Within r²SCAN+rVV10, the reaction [C5H13O2Si]* + Ru(dmbd)(CO)3 → [C5H13O2Si]Ru(dmbd)(CO)2* + CO (Ru(dmbd)(CO)3 = tricarbonyl(2,3-dimethylbutadiene)ruthenium) at a full inhibitor layer of trimethoxy(propyl)silane (bound by Si(nPr)(OMe)3 + H* → SiC5H13O2* + CH4O; 2.8 per nm²), less one molecule per cell, on amorphous SiO2 surface bearing 4.1 OH groups per nm² (A = 1.45 nm² per cell) (remark: an unconfirmed saddle; one patch of a glass that a learned potential made; the slab has a lower form) is found to have a Ru–O distance between the reacting atoms in the transition state of 2.66 Å and a Ru–C distance between the reacting atoms in the transition state of 2.60 Å.

Within r²SCAN on r²SCAN+rVV10 geometries, a surface O atom (bonded to Ga and In, and to In of the adsorbate; 0.5 Å below the adsorbate-free surface's top heavy atom) beside the adsorbed product of the step O-In(acac)2* + H2O → O-In(OH)(acac)* + Hacac (earlier: In(acac)3 binds at O-H and loses acac as Hacac) on amorphous InGaZnO4 bearing 6.9 OH groups per square nanometer (surface coverage 0.86 nm⁻²) (remark: one small patch, and a learned potential made the glass; the surface is metastable, as it has a lower form; the product may have lower forms) is found to have a Bader charge on O in the ground state of -1.25 e and an O Bader charge (core-hole state, incl. hole charge) of -0.77 e.

Within transition-state theory on optB88-vdW//r²SCAN+rVV10 (no better than guessing on published processes), the initial uptake of (cyclopentadienyl)tris(dimethylamido)hafnium after the inhibitor 3-hexyne (100 Pa; a full layer wherever it stays) on clean W(110) vs. amorphous SiO2 with 4.1 OH/nm² (precursor pressure of 10 Pa) (remark: r2SCAN+rVV10 missed its lab check on sticking probabilities; first steps on ideal surfaces, not a film's selectivity; one patch of a glass that a learned potential made; the slab has a lower form; this approach missed its lab check on selectivity; uptake on W(110) may be too low) is found to have a log10(R_W(110)/R_SiO2) for uptake at 150 °C of -31.8, a log10(R_W(110)/R_SiO2) for uptake at 250 °C of -27.8 and a log10(R_W(110)/R_SiO2) for uptake at 350 °C of -25.1.

F on C's site next to P on Si's site in 4H-SiC (space group P63mc) (4H polytype, charge 0, on the Si site with 4 C at 1.89 to 1.90 Å and the C site with 4 Si at 1.89 Å, atom: C with 1 P at 1.88 Å and 3 Si at 1.88 to 1.92 Å, 1.9 Å from the defect) was studied in HSE06 ΔSCF on r²SCAN geometries (remark: such values missed their lab check), where its C 1s core-level shift relative to the same site in the perfect crystal equals 0.48 eV and its C 1s core-level binding energy shift relative to the average over C sites in the perfect crystal equals 0.50 eV.

The reaction SiHCl3(g) → SiHCl2* + Cl* (dissociative adsorption) at the two atoms of one dimer (bare Si and bare Si) on H-precovered Si0.25Ge0.75(001)-(2×1), reaction site excepted (A = 2.51 nm² per surface cell) was studied in transition-state theory on rev-vdW-DF2//r²SCAN+rVV10 (remark: r2SCAN+rVV10 missed its lab check on barriers; one random arrangement of the alloy), where its lg(r/s⁻¹) per free surface site, gas → TS, 1 Torr, 300 °C equals 1.6, its lg(r/s⁻¹) per free surface site, gas → TS, 1 Torr, 400 °C equals 1.5, its lg(r/s⁻¹) per free surface site, gas → TS, 1 Torr, 500 °C equals 1.5, its log10[k(300 °C)/s⁻¹], starting from the adsorbed state equals 9.8, its log10[k(400 °C)/s⁻¹], starting from the adsorbed state equals 10.1 and its log10[k(500 °C)/s⁻¹], starting from the adsorbed state equals 10.3.

AlHF2* → AlF2* + H* on Al/Rh-terminated RhAl(110) was studied in harmonic transition-state theory on rev-vdW-DF2 (remark: this method missed its lab check on barriers), where its log10(k_f/s⁻¹) at 200 °C equals 13.0, its log10(k_f/s⁻¹) at 300 °C equals 13.1, its log10(k_f/s⁻¹) at 400 °C equals 13.1, its base-10 logarithm of the per-site reverse rate constant in s⁻¹ at 300 °C and unit coverages equals 12.7 and its log10 of the reaction probability per incident gas molecule at 300 °C equals 0.0.

the gas-phase addition of NH3 to Nb((CH3)3CN)(N(CH3)2)3 to give Nb((CH3)3CNH)(N(CH3)2)3(NH2) (with NH3 as the second reactant) was studied in r²SCAN-D4//ωB97X-D3(BJ) (remark: not checked against measurements), where its singlet TS enthalpy relative to isolated reactants (T = 298 K) equals 58.2 kJ/mol.

Within RPBE ΔSCF on r²SCAN+rVV10 geometries, a surface Ru atom (bonded to 9 Ru, and to F of the adsorbate; level with the adsorbate-free surface's top heavy atom; one of 3 alike) beside reacted SF4 (split into F3S (on Ru) and F (on Ru)) on bare Ru(0001) (coverage 0.99 per nm²) (remark: its lab check passed, but had no case like this; other products may be lower) is found to have a BE(Ru 3d5/2) relative to the Fermi edge with single-line experimental calibration of 279.73 eV and a Ru 3d5/2 chemical shift referenced to the substrate's own Ru 3d5/2 line of -0.26 eV.

Within r²SCAN, the Ge_Ga-V_Ga associate in beta-Ga2O3 (space group C2/m, monoclinic) (ground-state structure at each charge state q) (remark: the supercell may bias an open shell's anisotropy; not checked against measurements) is found to have a dE_f/dε for biaxial strain in the (001) plane, tension positive, q = 0 of 231 meV/% and a ∂E_form/∂ε for [100] uniaxial loading with free lateral relaxation, tensile strain positive, charge 0 of 4 meV/%.

The etch step HBr(g) → Br (on 2 Hf) + H (on 1 O) (HBr splitting its H-Br bond, starting over Hf and O) on clean m-HfO2(001) (surface area of 1.06 nm² per cell) was studied in r²SCAN+rVV10 (remark: not checked against measurements; other bonds change too; the surface is metastable, as it has a lower form), where its ΔE_rxn for the same dissociation from isolated reactants to the lowest-energy product located (not necessarily the bonding shown in the equation) equals -3.11 eV.

the gas-phase electron–SiHFCl2 collision process yielding the SiHCl2⁺ fragment ion, a neutral F atom and 2 free electrons was studied in B2GP-PLYP-D3(BJ)//ωB97X-D3(BJ) (remark: not checked against measurements), where its 0 K thermochemical threshold energy equals 14.34 eV.

The etch step (*Si)3SiBr + Br2(g) → (*Si)2SiBr2 + *SiBr (Br2 breaking the Si-Si back bond) on Si(111) surface with each topmost Si atom bonded to one H atom (simulation cell of 1.15 nm²) was studied in RPBE//r²SCAN+rVV10 (remark: r2SCAN+rVV10 missed its lab check on barriers; a lower path may exist), where its ΔE‡ relative to the adsorbed reactants equals 1.78 eV, its TS energy relative to isolated reactants equals 1.86 eV, its activation barrier in the backward direction from an intermediate equals 0.15 eV and its overall energy barrier (largest rise from any state to a later one) equals 1.94 eV.

wurtzite AlN with Ca on 4.17% of the cation sites and V on 2.08% of the cation sites (stress-free, one quasi-random Al45Ca2VN48 cell) was studied in GGA-PBEsol (remark: the same calculation in r2SCAN+rVV10 missed its lab check), where its thickness-mode electromechanical coupling coefficient kt² equals 8.1 %.

Within HSE06+rVV10 on r²SCAN+rVV10 geometries, isolated Zn atom on a suspended pristine 1T-PtSe2 monolayer (adsorption geometry, 48-atom sheet under periodic boundary conditions) is found to have an ε_HOMO relative to E_vac on the atom's side of -5.39 eV and a lowest unoccupied level relative to vacuum on the atom side of -3.96 eV.

the post-reaction complex of the ligand exchange MoF5 + Si2H6 → MoHF4 + SiH3SiH2F in the gas phase (doublet state) was studied in ωB97M-V//ωB97X-D3(BJ) (remark: not checked against measurements), where its relative enthalpy ΔH at 298 K (isolated reactants taken as zero) equals -67.8 kJ/mol.

Al interstitial in a-Ti42C17N41 (inserted into the largest voids, then relaxed, average over sites) was studied in r²SCAN (remark: not checked against measurements; a learned potential made the glass), where its incorporation energy with respect to bulk Al equals -0.84 eV.